monoclinic La$_2$TaVN$_5$ in P2$_1$ was studied in r2SCAN, where its states at the Fermi level equals 0.088 per eV per atom.

orthorhombic NiSnAs in Pmn2$_1$ was studied in r2SCAN, where its states at the Fermi level equals 0.28 per eV per atom.

tetragonal Ag$_2$Au in I4/mmm was studied in r2SCAN, where its states at the Fermi level equals 0.26 per eV per atom.

rhombohedral LaPdAgAu in R3m was studied in r2SCAN, where its states at the Fermi level equals 0.37 per eV per atom.

tetragonal CaLa$_3$Bi$_2$ in P$\bar{4}$m2 was studied in r2SCAN+rVV10, where its states at the Fermi level equals 0.52 per eV per atom.

Ti2Co2Pd in P4/mbm was studied in r2SCAN, where its states at the Fermi level equals 0.52 per eV per atom.

Within r2SCAN, orthorhombic La$_5$Ir$_2$In$_2$ in Cmce is found to have a states at the Fermi level of 0.74 per eV per atom.

hexagonal Co$_6$Si$_2$B in P$\bar{6}$2m was studied in r2SCAN, where its states at the Fermi level equals 0.49 per eV per atom.